Simulation summary

Q: What does r2SCAN+U give for RuCoO4 (space group I4_1md)?
A: The states at the Fermi level is 0.40 per eV per atom.

Q: What does r2SCAN give for Fr2Pb2Ge2O7 (space group P-3m1)?
A: The mean electron mass is 0.69 m_e.

Q: What does r2SCAN+U give for Mo4UNa4O16 (space group I4_1/a)?
A: The elastic constant (C16) is -6.5 GPa.

Task: estimate the r2SCAN result for Zn8Cu3La3 (space group Immm) (remark: metallic, and in good metals electrons carry most of the heat).
Answer: bulk over shear modulus 2.99, longitudinal sound speed 3.87 km/s, transverse sound speed 1.86 km/s, mean sound speed 2.09 km/s, Debye temperature 235 K and minimum lattice thermal conductivity 0.60 W/(m K)

Q: What does r2SCAN+rVV10 give for AgRb2Cl3F (space group Immm)?
A: The energy of formation is -1.77 eV/atom.

Q: What does r2SCAN give for YGdNa2O4 (space group I-4m2)?
A: The electron density of states mass is 0.46 m_e, the effective density of conduction states at 300 K is 7.8e+18 per cm³, the distance to the next conduction band of its spin is 0.05 eV, the hole mass is 1.8 m_e, the hole density of states mass is 9.3 m_e and the effective density of valence states at 300 K is 7.2e+20 per cm³.

Q: What does r2SCAN+U give for V2MnAgO7 (space group C2)?
A: The nearest neighbours (V–O) is 1.67 Å, the nearest neighbours (Mn–O) is 1.92 Å and the nearest neighbours (Ag–O) is 2.25 Å.

Q: What does r2SCAN give for Sn2Mn3Ge (space group P6/mmm)?
A: The absorption of a small sphere in water (400 to 700 nm) is 18 μm²/μm³ and the absorption of a small sphere in water (700 to 1350 nm) is 5.5 μm²/μm³.

Q: What does HSE06 give for K5AgO2Cl2 (space group Cmmm)?
A: The calculated least direct gap is 3.42 eV and the calculated band gap with spin-orbit coupling is 3.30 eV.

Q: What does r2SCAN+rVV10 give for potassium hexabromoosmate (space group C2/m)?
A: The electron density of states mass is 6.3 m_e, the effective density of conduction states at 300 K is 4e+20 per cm³, the distance to the next conduction band of its spin is 0.00 eV, the hole mass is 2.2 m_e, the hole density of states mass is 3.5 m_e and the effective density of valence states at 300 K is 1.6e+20 per cm³.

Q: What does r2SCAN+rVV10 give for RbSbS2 (space group P-1)?
A: The elastic constant (C24) is -0.1 GPa, the elastic constant (C25) is -0.7 GPa, the elastic constant (C26) is -0.2 GPa, the elastic constant (C34) is -0.2 GPa, the elastic constant (C35) is -7.7 GPa and the elastic constant (C36) is -0.4 GPa.

Q: What does HSE06 give for ReMoNa2O6 (space group P2_1/c)?
A: The sizes of the largest moments within atomic spheres (Mo) is 1.08 μB.

Q: What does r2SCAN give for ZnNi2GdCa (space group Imm2)?
A: The electrons per atom (filled shells, Gd 5d) is 2.6, the band centre from the Fermi level (filled shells, Gd 5d) is -2.14 eV, the electrons per atom (filled shells, Gd 4f) is 7.1, the band centre from the Fermi level (filled shells, Gd 4f) is -5.34 eV, the electrons per atom (filled shells, Ni 3d) is 9.0 and the band centre from the Fermi level (filled shells, Ni 3d) is -1.80 eV.

Q: What does r2SCAN shifted to the HSE06 gap give for Y2WO6 (space group P212121)?
A: The onset of direct absorption at 1 per μm is 4.94 eV, the calculated onset above band gap is 0.11 eV, the onset of direct absorption at 10 per μm is 5.20 eV, the direct absorption at 589 nm is 0.00 per μm and the efficiency of an ideal solar cell 0.5 μm thick by direct absorption is 0.0 %.

Task: estimate the r2SCAN result for BiTi2 (space group I4/mmm).
Answer: elastic constant (C11) 113 GPa, elastic constant (C12) 46.0 GPa, elastic constant (C13) 55.2 GPa, elastic constant (C33) 144 GPa, elastic constant (C44) 25.5 GPa and elastic constant (C66) 56.0 GPa

Task: estimate the r2SCAN+rVV10 shifted to the HSE06 gap result for BiSr3Na3Sb2 (space group P-62m).
Answer: refractive index at long wavelengths 2.96, electronic permittivity 8.79, refractive index at 589 nm 3.84, birefringence at long wavelengths 0.017, birefringence at 589 nm 0.192 and onset of direct absorption at 1 per μm 1.54 eV